Computed values

- N diffusion along the Σ3(111)[1$\bar{1}$0] symmetric tilt GB in fcc Ir: GGA-PBEsol (remark: the same calculation in r2SCAN missed its lab check) ΔE$_{sub}$ of N relative to the most stable N state there 0.84 eV, ΔE(N_i) relative to the most stable N state there 0.00 eV
- N diffusion along the Σ11 (113)[1-10] symmetric tilt grain boundary in bcc Mo: GGA-PBEsol (remark: the same calculation in r2SCAN missed its lab check) ΔE$_{sub}$ of N relative to the most stable N state there 1.16 eV, ΔE(N_i) relative to the most stable N state there 0.00 eV
- interfacial diffusion of N along the Ti-terminated Ir(111)–TiN(111) coincidence boundary, matched at 16:13 surface cells, rotated by 13.9°, TiN strained by 0.8% and 0.8%: r²SCAN (remark: this method missed its lab check; an idealized interface) ΔE$_{sub}$ of N relative to the most stable N state there 0.80 eV, ΔE(N_i) relative to the most stable N state there 0.00 eV
- N diffusion along the coincident-site Ir(111)/SiO$_{2}$(0001) heterointerface (O-terminated α-quartz SiO$_{2}$), matched at 13:4 surface cells, rotated by 13.9°, SiO2 strained by -0.4% and -0.4%: GGA-PBEsol (remark: the same calculation in r2SCAN missed its lab check; an idealized interface) ΔE$_{sub}$ of N relative to the most stable N state there 1.10 eV